First-principles data

| Compound | Case | Method | Remark | Result |
|---|---|---|---|---|
| (2×1)-reconstructed Si(100) surface with each dimer atom capped by a single I | etch step (*Si)2(*SiI)SiI + HF(g) → (*Si)2SiIF + *SiHI (HF breaking the Si-Si dimer bond), 1.18 nm² supercell | transition-state theory on r2SCAN+rVV10 | this method missed its lab check on barriers; a higher saddle may lie on the way; a lower path may exist; includes the strain of a crowded layer | log10(r/s⁻¹) for barrier crossing per vacant site from the gas at 1 Torr and 25 °C -31.7; log10(r/s⁻¹) for barrier crossing per vacant site from the gas at 1 Torr and 250 °C -16.8; log10(r/s⁻¹) for barrier crossing per vacant site from the gas at 1 Torr and 600 °C -8.8; common logarithm of the rate coefficient in s⁻¹ for crossing the barrier from the adsorbed state at 25 °C -26.7; common logarithm of the rate coefficient in s⁻¹ for crossing the barrier from the adsorbed state at 250 °C -10.4 |
| amorphous In-Ga-Zn oxide (In:Ga:Zn = 3:2:1) | In atom (neighbours O at 2.13, 2.13, 2.14, 2.16, 2.17 and 2.35 Å; nearest metal Ga at 2.98 Å; 2.5 Å from the defect) at interstitial H (charge +1; as a hydroxyl; nearest metals In at 2.5 Å, In at 2.5 Å, In at 2.6 Å, In at 3.1 Å and Ga at 3.3 Å) | r²SCAN | not checked against measurements; a learned potential made the glass; without the cell's charged background, about 0.2 eV higher per unit of positive charge; with the core hole its sign may differ | ΔEB(In 1s, initial state) with respect to the pristine-film In average -0.09 eV; ΔEB(In 1s, initial state) with respect to the same site in the defect-free cell 0.33 eV |
| a-InGaZnO (In:Ga:Zn = 2:1:1) | In atom (with a share of the trapped electrons; neighbours O at 2.19, 2.25, 2.25, 2.31 and 2.32 Å; nearest metal In at 2.85 Å; 3.73 Å from the defect) at an O vacancy holding one H (charge -1; as H on metal; the missing O was bonded to 1 In and 2 Ga; nearest metals Ga at 1.9 Å, Ga at 2.0 Å, In at 2.3 Å, In at 3.0 Å and Zn at 3.5 Å) | r2SCAN ΔSCF | not checked against measurements; a learned potential made the glass; it may ionize in a larger cell; metals trap two of the electrons, and in HSE06 such forms are almost never as stable as charge +1; without the cell's charged background, about 0.2 eV higher per unit of positive charge | EB(In 3d) − ⟨EB(In 3d, defect-free film)⟩ -0.44 eV |
| nitrided SiO2 on 4H-SiC(11-20) | C atom (bonded to 1 C at 1.67 Å and 3 Si at 1.93 to 1.94 Å; bonded to the added C; 5.1 Å into the 4H-SiC from the interface) at C on Si's site (charge 0; 3.7 Å into the 4H-SiC from the interface) in a stack | HSE06 ΔSCF | atoms' shifts narrowly missed their lab check; one small model of the interface | C 1s core-level shift relative to the mean binding energy inside defect-free 4H-SiC 0.76 eV |